According to MS-PBEl, AuBr4LiRb (Pmmm) has a calculated band gap of 0.00 eV. According to HSE06, BaFeSbO6 (P312) has a calculated band gap of 2.43 eV. According to HSE06+D3(BJ), C18H10Br2N2O4 (P21/c) (P = 0.5 GPa) has a calculated band gap of 2.34 eV. At the HSE06 level, Mo3Ti (Fm-3m) (P = 5 GPa) shows a calculated band gap of 0.00 eV.